- Nb<sub>2</sub>Na<sub>2</sub>Se<sub>3</sub>S (P3m1): mTASK (remark: doubtful) hole mass (harmonic mean over directions) 0.724 m_e
- AlGa<sub>4</sub>InSb<sub>6</sub> (P2), neutral gallium monovacancy (VGa) (site 1 of 2), 24-atom cell, from the pure elements: r²SCAN (remark: doubtful: the k-mesh, or the interpolation on it, may be too coarse) defect formation energy 2.27 eV
- strontium hafnate (SrHfO<sub>3</sub>) (Cmcm), substitutional magnesium impurity at the strontium site (MgSr) (4-fold site), 25% Mg: HSE lattice constant a 8.018 Å, lattice constant b 8.035 Å, lattice constant c 8.125 Å, mean distance from the doped site to its 4 nearest neighbours 2.152 Å, change in volume per atom -4.351 %
- ordered Sn<sub>0.25</sub>Ge<sub>0.75</sub>O<sub>2</sub> (P2/m), neutral oxygen monovacancy (VO) (site 4 of 4), 48-atom cell: revPBE0 calculated widest gap near the Fermi level 2.782 eV, calculated gap between filled and empty levels 2.782 eV